Computed values

| Formula | Symmetry | System | Method | Remark | Result |
|---|---|---|---|---|---|
| α-quartz SiO2 | - | carbon dopant on an oxygen site, charge 0, spin 1, about C1 symmetry, nucleus: C with 2 Si at 1.79 Å, part of the defect and with the most spin | r²SCAN on HSE06 geometries | - | integrated spin magnetization in the atom's Voronoi volume 1.698 electrons |
| Co-substituted polar orthorhombic Hf0.5Zr0.5O2 with Co on 3.12% of cation sites and 1.56% of the O sites vacant to compensate it | - | stress-free, one quasi-random Zr16Hf15CoO63 cell, single domain, axis 1 the long one and 3 along the polarization as counted from fluorite | DFT-r2SCAN | not checked against measurements | elastic constant C44 84 GPa; elastic constant C55 79 GPa; elastic constant C66 117 GPa |
| NMe3 adsorbed on bare Ru(0001) | - | coverage 0.99 per nm², intact | r²SCAN+rVV10 | - | surface deformation energy 0.08 eV; deformation energy of the adsorbate 0.06 eV; adsorbate-surface interaction energy E_int at the adsorbed geometry -1.68 eV; change in nonlocal dispersion energy on adsorption -0.52 eV |
| Sc-substituted polar orthorhombic Hf0.5Zr0.5O2 with Sc on 6.25% of cation sites and 1.56% of the O sites vacant to compensate it | - | (001) film at +3% biaxial strain, one quasi-random Hf15Zr15Sc2O63 cell, uniform polarization reversal through the tetragonal structure | r²SCAN+rVV10 | not checked against measurements; the tetragonal structure is no minimum here, so the path may pass by others | energy of the switched state relative to the initial state, with the dopant sites unchanged 7.0 meV per formula unit; half the switched polarization along c 38.5 μC/cm2 |
| Ge–Ge bond rupture on H₂O attack in aqueous medium (germanium represented by the cluster Ge(GeH3)F2–GeH3) | - | 3 further explicit waters, in pure water, direct path with no adduct | B3LYP-D4/C-PCM | this method missed its lab check; ωB97M-V's barriers for Ge and SiGe are far above those from measured etch rates | Gibbs free energy increase at 25 °C between the two points that define the ωB97M-V barrier 157.1 kJ mol⁻¹ |
| bare Mo(110) | - | MoO2Cl2 adsorbed on a full inhibitor layer of thiophene (bound by thiophene → C4H4S*; 2.6 per nm²), 1.54 nm² cell | rev-vdW-DF2//r²SCAN+rVV10 | not checked against measurements | molecular adsorption energy (negative if bound) -1.89 eV |
| free pair of neutral sulfur and silver atoms | - | lowest electronic state found, relative to the separate atoms | scalar-relativistic CCSD(T) | not checked against measurements | pair potential V(r) at r = 0.25 Å 8060.4 eV; pair potential V(r) at r = 0.3 Å 5360.3 eV; pair potential V(r) at r = 0.35 Å 3719.0 eV; pair potential V(r) at r = 0.4 Å 2598.7 eV; pair potential V(r) at r = 0.45 Å 1863.3 eV; pair potential V(r) at r = 0.5 Å 1372.9 eV |
| bare Pt(111) | - | one impact of a neutral 4 eV Xe atom, incident at 45° from the normal, on a line that passes 1.17 Å from Pt at the top and 1.94 Å from Pt at the top, slab at 0 K, depths below the host's highest atom, negative above it | r²SCAN molecular dynamics | one trajectory, not a mean | projectile's kinetic energy 1.3 fs into the simulation 4.07 eV; projectile's kinetic energy 27.2 fs into the simulation 4.10 eV; projectile's kinetic energy 53.6 fs into the simulation 4.10 eV; projectile's kinetic energy 80.2 fs into the simulation 3.96 eV; projectile's kinetic energy 107.7 fs into the simulation 3.49 eV; projectile's kinetic energy 137.3 fs into the simulation 2.26 eV |
| amorphous indium-gallium oxide (1:1 In:Ga) | - | O atom (bonded to 1 In and 2 Ga; 3.97 Å from the defect) at interstitial H (charge -1; as a hydroxyl; nearest metals In at 2.7 Å, In at 2.7 Å, Ga at 2.9 Å, In at 3.0 Å and In at 3.0 Å) | LAK on r²SCAN geometries | such values missed their lab check; a learned potential made the glass; metals trap two of the electrons, and in HSE06 such forms are almost never as stable as charge +1 | ¹⁷O NMR quadrupolar coupling parameter C_Q 5.89 MHz |
| amorphous InGaZnO4 of low density (5.24 g/cm³) | - | In atom (bonded to 5 O; 2.60 Å from the defect) at interstitial H (charge -1; as a hydroxyl; nearest metals Ga at 2.5 Å, In at 2.6 Å, Zn at 2.8 Å, In at 3.0 Å and In at 3.1 Å) | DFT-r2SCAN | such values missed their lab check, which had only other elements; a learned potential made the glass; metals trap two of the electrons, and in HSE06 such forms are almost never as stable as charge +1 | ¹¹⁵In C_Q -365 MHz; EFG asymmetry parameter η 0.67 |
| one Ti atom on a substrate-free 1T-TiS2 single layer with an isolated S vacancy in the upper atomic plane of S | - | where it lands from below | r²SCAN+rVV10 | - | Bader charge of Ti 1.46 e; nearest-neighbour Ti–S distance 2.24 Å; nearest-neighbor Ti-Ti distance 3.21 Å |
| wurtzite GaN | P63mc | B on Ga's site, charge +1, spin 1/2, about C3v symmetry, nucleus: Ga with 4 N at 1.95 Å, 4.35 Å from the atom with the most spin, mean of 6 alike | DFT-HSE06 | the isotropic part lacks core polarization | ⁶⁹Ga A-tensor eigenvalue of least magnitude -4.14 MHz; intermediate-magnitude principal value of the ⁶⁹Ga hyperfine tensor -6.33 MHz; ⁶⁹Ga principal hyperfine coupling constant (largest in magnitude) -6.67 MHz |
| wurtzite ZnO doped with 25% Be on the cation sites | - | (0001) film at +3% biaxial strain, one quasi-random Zn36Be12O48 cell | r²SCAN+rVV10 | not checked against measurements | squared thickness-mode coupling factor k_t² 14.6 % |
| regular Si-Si bond with added 2 H near the interface of Si4O5N2 on Si(001) | - | 1.0 Å into the Si from interface 1 | HISS | one site in one model; not checked against measurements | energy released on binding 2 free H atoms at constant charge +2 6.02 eV; energy released on binding 2 free H atoms at constant charge 0 4.70 eV; binding energy (positive if bound) relative to 2 free H atoms (Fermi level at the VBM of Si) 4.94 eV; binding energy (positive if bound) relative to 2 free H atoms (Fermi level at mid-gap of Si) 4.70 eV; binding energy (positive if bound) relative to 2 free H atoms (Fermi level at the CBM of Si) 4.70 eV |
| Si-O bond-breaking step in the hydrolysis of Al silicate by liquid water (cluster model Si(OH)3-OAl(OH)2(H2O)) | - | 3 further explicit waters, in pure water, associative path | ωB97M-V/SMD//B3LYP-D4 | this method missed its lab check; the metal has fewer neighbors than in many solids, so may react far more easily than its film; the metal may hold too few waters; forms with a further bridge, which can be much lower, were left out | maximum Gibbs energy rise from the reactants or any minimum to a later transition state at 25 °C 83.3 kJ mol⁻¹; per-bond log10 TST rate (rate in s⁻¹) in water alone at T = 25 °C -1.8 |
| wurtzite AlN doped with 8.33% Lu on the cation sites | - | (0001) film at 0% biaxial strain, one quasi-random Al44Lu4N48 cell | r²SCAN+rVV10 | not checked against measurements | static dielectric constant perpendicular to c at fixed strain 8.18; low-frequency dielectric constant for E ∥ c, clamped cell 9.93 |
| gas-phase dissociative electron attachment e⁻ + GaCl2(dmp) → GaCl2 + dmp⁻ | - | dmp: 3-dimethylaminopropyl | ωB97M-V//ωB97X-D3(BJ) | not checked against measurements | thermochemical threshold at 0 K 4.14 eV |
| the aqueous conversion of [Zn(C4H2O4)(H2O)5] (octahedral, singlet, ligand bound by 1 carboxyl O) to [Zn(C4H2O4)(H2O)4] (trigonal bipyramidal, singlet, ligand bound by 1 carboxyl O) | - | balanced by liquid water; ligand, in any protonation state: maleate | LC-ωPBE-D3(BJ)/SMD//B3LYP-D4 with no outer waters | not checked against measurements | standard Gibbs free energy change at 25 °C 5.4 kJ mol⁻¹ |
| oxygen vacancy in amorphous mixed In–Ga oxide, metal ratio In:Ga = 3:1 | - | 180-atom sample no. 3 | HSE06 + transition-state theory with r²SCAN prefactors | a learned potential made the glass; not checked against measurements | log10(D [cm²/s]) (q = +2, T = 100 °C) -18.5; log10(D [cm²/s]) (q = +2, T = 200 °C) -14.9; log10(D [cm²/s]) (q = +2, T = 300 °C) -12.5; log10(D [cm²/s]) (q = +2, T = 400 °C) -10.8 |
| AlMe3 adsorbed on Si0.5Ge0.5(100)-(2×1), with one H on each dimer atom | - | coverage 0.82 per nm², intact | RPA+rSE@PBEsol//r²SCAN+rVV10 | not checked against measurements; one random arrangement of the alloy; counts from the monomer, though the vapour can be largely dimers; at best metastable, as a reacted form is lower in r2SCAN+rVV10 | E_ads (negative for stable adsorption) -0.57 eV |
| amorphous In-Ga-Zn oxide (In:Ga:Zn = 3:2:1) | - | Ga atom (bonded to 4 O at 1.80 to 1.91 Å), defect-free, quenched sample 2 | DFT-r2SCAN | such values missed their lab check; a learned potential made the glass | ⁷¹Ga quadrupole coupling C_Q (eQV_zz/h) -20.9 MHz; EFG asymmetry parameter η 0.35 |
| interface model 2 of SiO2 on Si(110) | - | Si dangling bond (backed by three Si, a centre of the Pb family) near the interface, 1.2 Å into the Si from interface 1 | DFT-HSE06 | one site in one model; shallow levels aren't counted | q(EF = E_VBM), Si 1 e; q at EF = E_CBM of Si -1 e |
| Si2N2O/Si(001) interface with a nearby oxygen vacancy | - | 0.1 Å into the Si from interface 2, at a site bonded to 2 Si, Fermi level at the VBM of Si, against O2 molecules | HISS | one site in one model; not checked against measurements | formation energy, charge state 0 5.60 eV |
| amorphous In-Ga-Zn oxide (In:Ga:Zn = 4:1:1) | - | O atom (bonded to 4 In; 3.62 Å from the defect) at interstitial H (charge -1; as a hydroxyl; nearest metals Ga at 2.4 Å, In at 2.6 Å, In at 2.7 Å, In at 2.8 Å and In at 3.2 Å) | HSE06 on r²SCAN geometries | such values missed their lab check; a learned potential made the glass; metals trap two of the electrons, and in HSE06 such forms are almost never as stable as charge +1; includes a lasting rearrangement of the glass | ¹⁷O NMR quadrupolar coupling parameter C_Q -2.35 MHz |